With r²SCAN, we obtain for Zr4C2SO (space group C2/m) an a-axis length of 5.834 Å, a b of 3.364 Å, a c-axis length of 11.68 Å, a theoretical density of 6.425 g/cm3, a mean nearest-neighbour distance of 2.360 Å and a mean separation ⟨d⟩ between zirconium and its 3 closest neighbors of 2.297 Å.
Calculations on indium replacing magnesium (In_Mg) in BaMgGa (space group P4/nmm, No. 129) (sublattice concentration 1/8) with r²SCAN yield an a-axis length of 4.753 Å, a c-axis length of 8.097 Å, a mean dopant-site bond length (CN = 4) of 2.887 Å and a relative variation of the volume per atom of -0.179 %.
Calculations on Si substituting for In (site 2 of 2) in In2Te5(I) (space group Cc) (25% Si) with r2SCAN+D3(BJ) yield an a-axis length of 4.534 Å, a b of 16.30 Å, a c-axis length of 13.40 Å, a mean dopant-site bond length (CN = 4) of 2.594 Å and a relative variation of the volume per atom of 0.265 %.
Calculations on ordered AlP0.5As0.25Sb0.25 (space group Amm2, No. 38) with r²SCAN yield an a-axis length of 4.026 Å, a b of 8.063 Å and a c-axis length of 11.42 Å.